Simulation summary

Crystal & Symmetry & System & Functional & Remark & Isotropic hyperfine parameter a for ²⁷Al [MHz] & Axial part b of the aluminum-27 hyperfine interaction (A∥ = A$_{iso}$ + 2b) [MHz] \\
\hline
aluminium nitride & - & defect pair of calcium on the aluminum site and yttrium on the aluminum site, charge +1, spin 1, about Cs symmetry, nucleus: Al with 4 N at 1.85 to 1.90 Å, 1.9 Å from the atom with the most spin, mean of 2 alike & HSE06 & the isotropic part lacks core polarization & -14.1 & 0.38 \\
α-aluminium oxide & - & defect pair of carbon on the oxygen site and zinc on the aluminum site, charge 0, spin 1/2, about C1 symmetry, nucleus: Al with 5 O at 1.87 to 1.98 Å and 1 C at 1.94 Å, 1.94 Å from the atom with the most spin & r2SCAN on HSE06 geometries & this charge is never the stable one; the isotropic part lacks core polarization & -41.1 & -0.64 \\
hafnium zirconate & Pc & defect pair of aluminum on the hafnium site and scandium on the hafnium site, polar orthorhombic phase, Hf and Zr in alternate (001) planes, charge -1, spin 1/2, about C1 symmetry, nucleus: Al with 6 O at 1.91 to 2.01 Å, part of the defect, 1.91 Å from the atom with the most spin & DD-PBE0 on HSE06 geometries & this charge is never the stable one; the isotropic part lacks core polarization & -29.2 & 1.06 \\
bixbyite In2O3 & Ia-3 & Al on In's site next to Al on In's site, charge +1, spin 1/2, on the In site with 6 O at a mean 2.18 Å and the In site with 6 O at a mean 2.19 Å, about C1 symmetry, nucleus: Al with 6 O at 1.88 to 2.13 Å, part of the defect, 1.88 Å from the atom with the most spin & HSE06 & the isotropic part lacks core polarization & -27.0 & 1.03 \\
anatase TiO2 & I41/amd & Al on Ti's site next to Y on Ti's site, charge -1, spin 1/2, about Cs symmetry, nucleus: Al with 6 O at 1.85 to 2.03 Å, part of the defect, 2.03 Å from the atom with the most spin & HSE06 & this charge is never the stable one; the isotropic part lacks core polarization & -13.1 & 1.01 \\
magnesia & - & defect pair of aluminum on the magnesium site and a magnesium monovacancy, charge 0, spin 1/2, about Cs symmetry, nucleus: Al with 6 O at 1.91 to 2.06 Å, part of the defect, 3.58 Å from the atom with the most spin & PBEsol on HSE06 geometries & HSE06, which gave the structure, may spread the hole too far; its structure isn't quite that of the measured centre; the isotropic part lacks core polarization & -1.61 & 0.23 \\
hafnon (hafnium orthosilicate) & - & defect pair of aluminum on the silicon site and yttrium on the hafnium site, charge -1, spin 1/2, about Cs symmetry, nucleus: Al with 4 O at 1.70 to 1.79 Å, part of the defect, 1.79 Å from the atom with the most spin & PBEsol on HSE06 geometries & the isotropic part lacks core polarization & -20.6 & 0.91 \\